Simulation summary

Calculations on Sc2BN3 [Immm] with PBE yield a computed E<sub>g</sub> of 0.32 eV.
With PBE, we obtain for a 2D slab of ordered In<sub>0.5</sub>Ga<sub>0.5</sub>Se (uniaxially strained by +1.6% along a shortest lattice vector) a ⟨d<sub>NN</sub>⟩ of 2.590 Å, a thickness d from the bottommost to the topmost atom of 5.103 Å, a shortest Se–X distance (X in the first shell) of 2.537 Å, a d<sub>max</sub> from Se to its first coordination shell of 2.650 Å and a lateral strain ε<sub>lat</sub> (in-plane) of -0.415 %.
Calculations on Pd<sub>8</sub>In<sub>3</sub>Sn [P-6m2] with LAK yield a computed E<sub>g</sub> of 0.00 eV.
With SevenNet-l3i5 (machine-learned potential), we obtain for Bi<sub>2</sub>Sr<sub>2</sub>CdCu<sub>2</sub>O<sub>8</sub> [I4/mmm] (remark: doubtful: it includes the strain energy of another functional's geometry) a formation energy of -1.37 eV/atom.
With GFN1-xTB (tight binding), we obtain for TiO<sub>2</sub> [Fd-3m] (biaxial ε<sub>∥</sub> = -0.75%, (110) plane) an E<sub>strain</sub> of 0.674 meV/atom and a mean in-plane stress σ<sub>∥</sub> (positive = tensile) of -0.681 GPa.
With PBEsol, we obtain for baddeleyite (ZrO<sub>2</sub>) (biaxial ε<sub>∥</sub> = +1%, (001) plane) a d<sub>max</sub> from O to its first coordination shell of 2.269 Å and an ε<sub>zz</sub> (z normal to the (001) plane) of -0.926 %.
With PBE, we obtain for BiRuAl2O6 [R3] a mass density of 7.067 g/cm³, a ⟨d<sub>NN</sub>⟩ of 1.952 Å, a unit-cell parameter a of 5.248 Å, a c of 13.60 Å and a d<sub>avg</sub> (Al site to first-shell neighbours) of 1.926 Å.
With PBE+U, we obtain for Tl<sub>4</sub>TiCrO<sub>6</sub> [C2/c] a net magnetic moment μ of 0.25 μB/atom.
With LDA, we obtain for KBiHf<sub>2</sub>O<sub>6</sub> [I-42m] (remark: doubtful: it includes the strain energy of another functional's geometry) a formation energy of -2.95 eV/atom.
Calculations on A15 V3Ga [Pm-3n] (at 16 GPa) with PBE yield a volume per atom of 12.6 Å³/atom.
Calculations on ordered Ge<sub>0.5</sub>Si<sub>0.5</sub>O<sub>2</sub> [P2<sub>1</sub>2<sub>1</sub>2] (biaxial ε<sub>∥</sub> = -1.2%, (100) plane) with PBEsol yield a volume per atom of 8.3 Å³/atom.
Calculations on ordered Sc<sub>0.5</sub>Al<sub>0.5</sub>N [P3m1] (under an applied pressure of 5 GPa) with PET-OMat-S (machine-learned potential) yield a C44 of 70.00 GPa, a Poisson's ratio (Hill) of 0.339, an aggregate compressional wave velocity V<sub>P</sub> of 8.636 km s⁻¹, a transverse elastic wave velocity in the polycrystal of 4.265 km s⁻¹ and a Debye temperature derived from elastic moduli of 619.0 K.